DFT (PBEsol) run on GaAlB2N4 [P3m1], +1.5% biaxial strain in the (0001) plane finished: out-of-plane strain normal to (0001) = -0.423 %
PBE+D3(BJ) run on TaMoS2Se2 [P3m1], +1.5% biaxial strain in the (0001) plane finished: out-of-plane strain normal to (0001) = -0.424 %
PBE+D3(BJ) run on MgCdPI [No. 156], +0.5% (0001) biaxial strain finished: out-of-plane strain normal to (0001) = -0.271 %
PBE+D3(BJ) run on VPtS2Se2 [P-3m1], +1.6% biaxial strain in the (0001) plane finished: out-of-plane strain normal to (0001) = -2.038 %
DFT (PBEsol) run on InGa3O6 [No. 146], -2% (0001) biaxial strain finished: out-of-plane strain normal to (0001) = 1.717 %
DFT (r2SCAN) run on W2NbCrN4 [No. 156], +1% (0001) biaxial strain finished: out-of-plane strain normal to (0001) = -0.504 %
DFT (PBE) run on MgZnSiGeO6 [No. 146], -3% (0001) biaxial strain finished: out-of-plane strain normal to (0001) = 1.680 %
PBE+D3(BJ) run on Zn2PCl [No. 156], -2.4% (0001) biaxial strain finished: out-of-plane strain normal to (0001) = 1.257 %
DFT (PBEsol) run on Ge3Si2 [R-3m], -1.2% biaxial strain in the (0001) plane finished: out-of-plane strain normal to (0001) = 0.491 %
DFT (r2SCAN) run on Zn8S5Se3 [No. 156], +2% (0001) biaxial strain finished: out-of-plane strain normal to (0001) = -1.166 %
DFT (PBEsol) run on Ti3AlC2 MAX phase, +1.5% (0001) biaxial strain finished: out-of-plane strain normal to (0001) = -0.708 %
DFT (PBE) run on Hg3Zn5S8 [P3m1], +2% biaxial strain in the (0001) plane finished: out-of-plane strain normal to (0001) = -1.317 %
DFT (PBE) run on VAl3O6 [No. 146], +2% (0001) biaxial strain finished: out-of-plane strain normal to (0001) = -1.228 %
DFT (PBE) run on wurtzite CdS [No. 186], -0.75% (0001) biaxial strain finished: out-of-plane strain normal to (0001) = 0.654 %
PBE+D3(BJ) run on Bi2Sb2SeTe5 [R3m], -0.75% biaxial strain in the (0001) plane finished: out-of-plane strain normal to (0001) = 0.808 %
DFT (PBE) run on Ge7Si [No. 156], -1% (0001) biaxial strain finished: out-of-plane strain normal to (0001) = 0.344 %
DFT (PBEsol) run on Pb2SSe [No. 166], +4.5% (0001) biaxial strain finished: out-of-plane strain normal to (0001) = -5.038 %
DFT (PBEsol) run on InAsO4 [No. 152], +0.8% (0001) biaxial strain finished: out-of-plane strain normal to (0001) = -0.318 %
PBE+D3(BJ) run on NbW2MoS8 [P3m1], +1.6% biaxial strain in the (0001) plane finished: out-of-plane strain normal to (0001) = -0.459 %
DFT (PBEsol) run on Pb6PAs3 [No. 166], +1% (0001) biaxial strain finished: out-of-plane strain normal to (0001) = -1.293 %
DFT (PBE) run on YAlO3 [No. 167], -1% (0001) biaxial strain finished: out-of-plane strain normal to (0001) = 0.491 %
DFT (PBEsol) run on Co7NiSi8 [No. 146], +0.75% (0001) biaxial strain finished: out-of-plane strain normal to (0001) = -0.548 %
PBE+D3(BJ) run on HfTiSn3S5Se5 [No. 156], -1.5% (0001) biaxial strain finished: out-of-plane strain normal to (0001) = 1.005 %
DFT (PBE) run on MgSiN2 [No. 160], -1.5% (0001) biaxial strain finished: out-of-plane strain normal to (0001) = 0.493 %
DFT (PBEsol) run on hcp Ag [P63/mmc], -1.5% biaxial strain in the (0001) plane finished: out-of-plane strain normal to (0001) = 1.242 %
DFT (PBEsol) run on MgZn6O7 [R3m], +3% biaxial strain in the (0001) plane finished: out-of-plane strain normal to (0001) = -2.465 %
PBE+D3(BJ) run on Mo2SSe3 [No. 164], +1.6% (0001) biaxial strain finished: out-of-plane strain normal to (0001) = -0.616 %
PBE+D3(BJ) run on In2SeS [P-6m2], +0.75% biaxial strain in the (0001) plane finished: out-of-plane strain normal to (0001) = -0.519 %
PBE+D3(BJ) run on ZrSnS3Se [No. 156], -3.6% (0001) biaxial strain finished: out-of-plane strain normal to (0001) = 1.899 %
DFT (PBEsol) run on GaAlN2 [No. 156], -1.5% (0001) biaxial strain finished: out-of-plane strain normal to (0001) = 0.758 %
DFT (PBEsol) run on AlVC2 [No. 156], +2% (0001) biaxial strain finished: out-of-plane strain normal to (0001) = -1.107 %
DFT (PBEsol) run on α-GeTe, -0.8% (0001) biaxial strain finished: out-of-plane strain normal to (0001) = 0.737 %